1. Ga₂SeS, isolated sheet: DFT-PBEsol electron effective mass 0.21 m0
2. Cd2HgZn3Te6 (P31m): DFT (LDA) electron effective mass 0.06 m0
3. Li₂BaSrSb₂ (No. 164): HISS electron effective mass 0.38 m0
4. Y₆C₃BrCl₅ (No. 8): r²SCAN+D3(BJ) (remark: doubtful) electron effective mass 0.57 m0
5. CsRbOsO4 (I-4): HSEsol+SOC electron effective mass 3.10 m0
6. Rb₃Cd₂Cl₇ (No. 139): r²SCAN+D4 electron effective mass 0.45 m0
7. Mg₃ZnAg₂F₁₀ (No. 8): DFT (LDA) electron effective mass 0.51 m0
8. ScOCl (No. 59), isolated sheet, 3-layer slab: DFT (LDA) electron effective mass 1.15 m0
9. Mg₂HfTiO₆ (No. 146): DFT-PBEsol (remark: doubtful) electron effective mass 4.29 m0
10. Sc₂InAlN₄ (No. 99): MS-PBEl electron effective mass 0.30 m0
11. IrSbP (No. 14): DFT-r2SCAN electron effective mass 1.42 m0
12. Ca₃PClI₂ (No. 123): r²SCAN-L electron effective mass 0.40 m0